crystal; case; functional; remark; result
bilayer of GaSe-type GaInSe2 (Se-In-Ga-Se from the bottom) on SnSe2 in AbC AbbA stacking; stacking order: bottom → top, anions: uppercase, in-plane lattices: strained to match; r2SCAN+rVV10; not checked against measurements; "perpendicular distance between facing atomic planes of neighbouring layers 3.149 Å; electrostatic potential step Δφ across the slab (vacuum above minus below) 320.2 mV; interlayer shear mode (SM) frequency for rigid layers 13.8 1/cm; rigid-layer breathing mode frequency 24.2 1/cm; Δn_e transferred from the lower to the upper layer -1.24 ×10¹² cm⁻²"
a bilayer of α-In2Se3-type In2S3 (fourfold side up) on α-In2Se3-type In2S3 (fourfold side down) in AbBcA BaCcB stacking; at -4% biaxial strain, sites lettered from the bottom, anions in capitals; r2SCAN+rVV10; "not checked against measurements; a layer's own planes slip at some shifts, so it may keep its form only by symmetry"; "perpendicular distance between facing atomic planes of neighbouring layers 3.052 Å; electrostatic potential step Δφ across the slab (vacuum above minus below) 3.2 mV; interlayer shear mode (SM) frequency for rigid layers 13.6 1/cm; rigid-layer breathing mode frequency 25.3 1/cm; atom-averaged electrostatic potential of the upper layer minus that of the lower layer 3.0 mV; Δn_e transferred from the lower to the upper layer -0.23 ×10¹² cm⁻²"